- orthorhombic Ca2Pd8As (calcium palladium arsenide) (Amm2): r2SCAN meta-GGA average Bader volume per Ca atom 13.9 Å³, average Bader volume per Pd atom 19.5 Å³, average Bader volume per As atom 18.1 Å³
- Sc6GaP2Se3 (C2/m): r2SCAN meta-GGA average Bader volume per Sc atom 11.2 Å³, average Bader volume per Ga atom 29.2 Å³, average Bader volume per P atom 27.9 Å³, average Bader volume per Se atom 29.2 Å³
- monoclinic Ti4Zn2In5 intermetallic (P2/m): r2SCAN meta-GGA average Bader volume per Ti atom 13.0 Å³, average Bader volume per Zn atom 17.4 Å³, average Bader volume per In atom 23.6 Å³
- NiRh3Pt (C2/m): r2SCAN meta-GGA average Bader volume per Ni atom 10.3 Å³, average Bader volume per Rh atom 13.7 Å³, average Bader volume per Pt atom 16.1 Å³
- tetragonal Y5Ru4Zn intermetallic (P4/mmm): r2SCAN meta-GGA average Bader volume per Y atom 15.0 Å³, average Bader volume per Ru atom 25.5 Å³, average Bader volume per Zn atom 25.1 Å³
- Ba2IrO4 (I41/acd): r2SCAN meta-GGA average Bader volume per Ba atom 22.7 Å³, average Bader volume per Ir atom 11.9 Å³, average Bader volume per O atom 12.7 Å³
- MgAuIn (P-62m): r2SCAN meta-GGA average Bader volume per Mg atom 6.7 Å³, average Bader volume per Au atom 30.9 Å³, average Bader volume per In atom 23.0 Å³
- monoclinic C11H15N5O6 (P21): r2SCAN+rVV10 average Bader volume per C atom 7.6 Å³, average Bader volume per H atom 4.2 Å³, average Bader volume per O atom 16.1 Å³, average Bader volume per N atom 13.5 Å³
- cubic MgHfRhIr intermetallic (F-43m): r2SCAN meta-GGA average Bader volume per Mg atom 5.0 Å³, average Bader volume per Hf atom 12.3 Å³, average Bader volume per Rh atom 21.1 Å³, average Bader volume per Ir atom 25.3 Å³
- Hf3CuZn2 (P4/mmm): r2SCAN meta-GGA average Bader volume per Hf atom 16.2 Å³, average Bader volume per Cu atom 18.1 Å³, average Bader volume per Zn atom 18.7 Å³
- monoclinic Pr6Ti2O6S7 (P21/m): r2SCAN meta-GGA average Bader volume per Pr atom 18.1 Å³, average Bader volume per Ti atom 7.8 Å³, average Bader volume per O atom 13.6 Å³, average Bader volume per S atom 26.6 Å³
- hexagonal Y3IrIn3Si2 (yttrium iridium indium silicide) (P-62m): r2SCAN meta-GGA average Bader volume per Y atom 16.3 Å³, average Bader volume per Ir atom 26.2 Å³, average Bader volume per In atom 21.3 Å³, average Bader volume per Si atom 27.7 Å³
- GdSi2 (I41/amd): r2SCAN meta-GGA average Bader volume per Gd atom 17.7 Å³, average Bader volume per Si atom 20.3 Å³
- orthorhombic Cs2TiTeSe2 (Cmcm): r2SCAN+rVV10 average Bader volume per Cs atom 38.7 Å³, average Bader volume per Ti atom 10.9 Å³, average Bader volume per Te atom 56.1 Å³, average Bader volume per Se atom 35.8 Å³
- orthorhombic MgZrGe (magnesium zirconium germanide) (Pnma): r2SCAN meta-GGA average Bader volume per Mg atom 5.9 Å³, average Bader volume per Zr atom 18.5 Å³, average Bader volume per Ge atom 32.4 Å³
- orthorhombic MgZnF4 (magnesium zinc fluoride) (Pnc2): r2SCAN meta-GGA average Bader volume per Mg atom 4.5 Å³, average Bader volume per Zn atom 8.6 Å³, average Bader volume per F atom 13.3 Å³